Calculated properties

We ran r²SCAN on Cs8HfMo6O24 [C2/m] and found that its elastic constant C11 is 42.3 GPa, its elastic constant C12 is 10.9 GPa, its elastic constant C13 is 20.7 GPa, its elastic constant C22 is 44.3 GPa, its elastic constant C23 is 17.7 GPa and its elastic constant C33 is 40.8 GPa.
We ran r2SCAN shifted to the HSE06 gap on O8PuSr6 [Fm-3m] and found that its absorption threshold for vertical transitions at α = 10 μm⁻¹ is 6.50 eV, its direct absorption coefficient at 589 nm is 0.00 per μm and its limiting efficiency of a 0.5-micrometre-thick solar cell based on the direct absorption spectrum is 0.0 %.